Task: estimate the r2SCAN result for LuVSe4 (space group I41/a).
Answer: highest zone-centre vibration of the computed cell 344.1 cm⁻¹

Task: estimate the PBEsol result for ordered In<sub>0.25</sub>Ga<sub>0.5</sub>Al<sub>0.25</sub>As (space group Amm2, orthorhombic).
Answer: highest zone-centre vibration of the computed cell 348.4 cm⁻¹

Task: estimate the HSE06 result for Y<sub>4</sub>MnFeZn<sub>2</sub>C<sub>2</sub> (space group I4/mmm, tetragonal) (remark: doubtful).
Answer: highest zone-centre vibration of the computed cell 656.0 cm⁻¹

Q: What does HSE06 give for Ba4AsBr4Cl (space group Immm)?
A: The highest zone-centre vibration of the computed cell is 152.1 cm⁻¹ and the energy of mixing from Ba4AsBr5 and Ba4AsCl5 in the Immm structure is 7.259 meV/atom.